Simulation summary

| Crystal | Symmetry | System | Functional | Remark | Result |
|---|---|---|---|---|---|
| In-Ga-O in the amorphous phase (In:Ga at. ratio 2:1) | - | O atom (bonded to 1 In and 2 Ga; 2.79 Å from the defect) at interstitial H (charge -1; as H on metal; nearest metals In at 1.8 Å, In at 2.0 Å, Ga at 2.4 Å, Ga at 3.3 Å and Ga at 3.6 Å) | LAK on r²SCAN geometries | such values missed their lab check; a learned potential made the glass; usually not the lowest form at this charge; the sign means little, as η is near 1 | quadrupole coupling C_Q of ¹⁷O -3.48 MHz |
| ZrB2 | P6/mmm | dissolved Ge, rich limits set by the pure elements or spontaneous vacancies, ignoring other compounds | PBEsol on r²SCAN geometries | not checked against measurements; may not be converged with the cell's size; this route is in doubt | equilibrium activation energy of diffusion as an interstitial, from its most stable site (Zr-rich) 11.74 eV; equilibrium activation energy of diffusion as an interstitial, from its most stable site (B-rich) 10.27 eV |
| α-Al₂O₃ | - | lanthanum–zirconium complex (La_Al–Zr_Al), charge +2, spin 1/2, about C1 symmetry, nucleus: Zr with 6 O at 2.00 to 2.10 Å, part of the defect, 5.41 Å from the atom with the most spin | r²SCAN on HSE06 geometries | the isotropic part lacks core polarization; in a test radical the isotropic part was over 25% off the all-electron value | axial ⁹¹Zr hyperfine coupling b (A∥ = a + 2b) -0.05 MHz |
| aqueous [Ba(C5H7O2)(OH)(H2O)7] | - | distorted bicapped square antiprismatic, singlet, ligand bound by 2 carbonyl O; ligand, in any protonation state: acetylacetonate | B3LYP-D4/C-PCM with no outer waters | - | highest harmonic wavenumber 3828 cm-1 |